Within HSE06 with r2SCAN's spin-orbit shift, 1L-ZrSe3/1L-PbI2 is found to have a calculated lower sheet's gap of 2.54 eV and a calculated upper sheet's gap of 1.22 eV.
Within HSE06 with r2SCAN's spin-orbit shift, TiNBr on MoSi2N4 (remark: unreliable, as it has next to no gap) is found to have a calculated lower sheet's gap of 2.40 eV and a calculated upper sheet's gap of 1.60 eV.
MoTeS on WSTe was studied in HSE06 with r2SCAN's spin-orbit shift (remark: unreliable, as it has next to no gap), where its calculated lower sheet's gap equals 1.65 eV and its calculated upper sheet's gap equals 1.49 eV.
BiOCl on BiClTe was studied in HSE06 with r2SCAN's spin-orbit shift, where its calculated lower sheet's gap equals 1.54 eV and its calculated upper sheet's gap equals 3.51 eV.
Within HSE06 with r2SCAN's spin-orbit shift, 1L-MoO3/1L-CdI2 (remark: unreliable, as it has next to no gap) is found to have a calculated lower sheet's gap of 3.12 eV and a calculated upper sheet's gap of 3.04 eV.
Within HSE06 with r2SCAN's spin-orbit shift, PbI2 on PtTe2 is found to have a calculated lower sheet's gap of 0.646 eV and a calculated upper sheet's gap of 2.54 eV.
Within HSE06 with r2SCAN's spin-orbit shift, 1L-HfSeS/1L-GaGeTe is found to have a calculated lower sheet's gap of 1.58 eV and a calculated upper sheet's gap of 1.41 eV.
Within HSE06 with r2SCAN's spin-orbit shift, In2Se3-tet on WTe2 is found to have a calculated lower sheet's gap of 1.14 eV and a calculated upper sheet's gap of 1.50 eV.
1L-GaSe/1L-HfNI was studied in HSE06 with r2SCAN's spin-orbit shift, where its calculated lower sheet's gap equals 1.37 eV and its calculated upper sheet's gap equals 2.98 eV.
Within HSE06 with r2SCAN's spin-orbit shift, 1L-WSeTe/1L-PtTeS (remark: unreliable, as it has next to no gap) is found to have a calculated lower sheet's gap of 1.23 eV and a calculated upper sheet's gap of 1.49 eV.
Within HSE06 with r2SCAN's spin-orbit shift, 1L-MoSi2N4/1L-InSe is found to have a calculated lower sheet's gap of 2.39 eV and a calculated upper sheet's gap of 2.40 eV.
1L-LaOCl/1L-ZrNI was studied in HSE06 with r2SCAN's spin-orbit shift, where its calculated lower sheet's gap equals 1.17 eV and its calculated upper sheet's gap equals 5.90 eV.
BiOBr on PtTeS was studied in HSE06 with r2SCAN's spin-orbit shift, where its calculated lower sheet's gap equals 1.23 eV and its calculated upper sheet's gap equals 3.08 eV.
Within HSE06 with r2SCAN's spin-orbit shift, 1L-MoTe2/1L-ZnPS3 is found to have a calculated lower sheet's gap of 3.43 eV and a calculated upper sheet's gap of 1.37 eV.
Within HSE06 with r2SCAN's spin-orbit shift, 1L-ZrS2/1L-MoTeSe is found to have a calculated lower sheet's gap of 1.59 eV and a calculated upper sheet's gap of 1.98 eV.
1L-SnS2/1L-phosphorene was studied in HSE06 with r2SCAN's spin-orbit shift (remark: unreliable, as it has next to no gap), where its calculated lower sheet's gap equals 1.55 eV and its calculated upper sheet's gap equals 2.46 eV.
Within HSE06 with r2SCAN's spin-orbit shift, PbI2 on WSi2N4 is found to have a calculated lower sheet's gap of 2.73 eV and a calculated upper sheet's gap of 2.54 eV.
Within HSE06 with r2SCAN's spin-orbit shift, 1L-MoSeS/1L-W0.25Mo0.75Se2 is found to have a calculated lower sheet's gap of 1.78 eV and a calculated upper sheet's gap of 1.94 eV.
Within HSE06 with r2SCAN's spin-orbit shift, 1L-HgI2/1L-HfS2 is found to have a calculated lower sheet's gap of 2.01 eV and a calculated upper sheet's gap of 2.56 eV.
1L-PtO2/1L-HfSe3 was studied in HSE06 with r2SCAN's spin-orbit shift, where its calculated lower sheet's gap equals 1.05 eV and its calculated upper sheet's gap equals 3.43 eV.
1L-PbFI/1L-GaSe was studied in HSE06 with r2SCAN's spin-orbit shift, where its calculated lower sheet's gap equals 2.98 eV and its calculated upper sheet's gap equals 2.77 eV.
Within HSE06 with r2SCAN's spin-orbit shift, 1L-Cu2WS4/1L-MoS2 is found to have a calculated lower sheet's gap of 2.07 eV and a calculated upper sheet's gap of 2.48 eV.
MoSeTe on WSe2 was studied in HSE06 with r2SCAN's spin-orbit shift, where its calculated lower sheet's gap equals 1.72 eV and its calculated upper sheet's gap equals 1.59 eV.
1L-CdBr2/1L-In2Se3-oct was studied in HSE06 with r2SCAN's spin-orbit shift, where its calculated lower sheet's gap equals 1.50 eV and its calculated upper sheet's gap equals 4.38 eV.